In4BiAs2Sb [C222] (C222 order) was studied in MACE-MPA-0 (machine-learned potential), where its isotropic shear modulus μ (Hill approximation) equals 15.22 GPa, its Young's modulus (Voigt–Reuss–Hill average) equals 40.86 GPa, its highest Gamma-point phonon wavenumber of the calculated cell equals 190.7 cm⁻¹, its energy relative to the P-4m2 ordering equals 1.794 meV per atom, its Poisson's ratio (Voigt–Reuss–Hill average) equals 0.343 and its longitudinal sound velocity v$_{l}$ (polycrystalline) equals 3.322 km/s.
Within PET-OMat-S (machine-learned potential), NbLa$_{2}$MgO$_{6}$ [R-3] is found to have an isotropic shear modulus μ (Hill approximation) of 64.95 GPa, a Young's modulus (Voigt–Reuss–Hill average) of 169.8 GPa, an elastic stiffness c11 of 267.2 GPa, an elastic stiffness c12 of 127.5 GPa, an elastic stiffness c13 of 84.91 GPa and an elastic stiffness c33 of 212.0 GPa.
Ga$_{4}$Li$_{3}$NiCa$_{2}$ [P-4m2] was studied in MACE-MPA-0 (machine-learned potential), where its isotropic shear modulus μ (Hill approximation) equals 14.90 GPa, its Young's modulus (Voigt–Reuss–Hill average) equals 39.42 GPa, its elastic stiffness c11 equals 64.08 GPa, its elastic stiffness c12 equals 14.28 GPa, its elastic stiffness c13 equals 31.29 GPa and its elastic stiffness c33 equals 51.97 GPa.
YLi$_{2}$AsO$_{4}$ [P2/m] was studied in MACE-MPA-0 (machine-learned potential), where its isotropic shear modulus μ (Hill approximation) equals 41.07 GPa, its Young's modulus (Voigt–Reuss–Hill average) equals 105.8 GPa, its Poisson's ratio (Voigt–Reuss–Hill average) equals 0.287, its longitudinal sound velocity v$_{l}$ (polycrystalline) equals 5.665 km/s, its polycrystalline transverse sound velocity equals 3.093 km/s and its Θ$_{D}$ (elastic) equals 452.6 K.